DFT results

At the HSE06 level, holes trapped by the film itself in melt-quenched amorphous As2Se3 (mean of the individual site values) (remark: this method missed its lab check; a learned potential made the glass) shows a (2+/1+) defect level above the top of the valence band of 0.48 eV, a (2+/1+) defect level below the bottom of the conduction band of 1.42 eV, a (1+/0) defect level above the top of the valence band of 0.14 eV, a (1+/0) defect level below the bottom of the conduction band of 1.77 eV, a (2+/0) defect level above the top of the valence band of 0.31 eV and a (2+/0) defect level below the bottom of the conduction band of 1.59 eV.
At the r²SCAN with HSE06's shift level, melt-quenched amorphous InSiTe (atomic ratio In:Si:Te = 11:31:58) (remark: a learned potential made the glass) shows an index of refraction at 1550 nm of 3.103.